PtAl2 [No. 225] (cubic fluorite, compressed along [110] with the remaining strain components free to relax) was studied in RPBE (remark: not checked against measurements; in r2SCAN an instability sets in before the peak), where its ideal strength in compression (first peak of true stress vs. strain) equals 3.44 GPa and its compressive strain (L0 − L)/L0 at the stress peak equals 6.7 %.
Within r2SCAN, Rh [No. 225] (under uniaxial compression along [110], all other stress components relaxed) (remark: not checked against measurements; in r2SCAN an instability sets in before the peak) is found to have an ideal strength in compression (first peak of true stress vs. strain) of 123.1 GPa, a compressive strain (L0 − L)/L0 at the stress peak of 17.3 % and a theoretical strength as a fraction of the modulus of elasticity E of 0.285.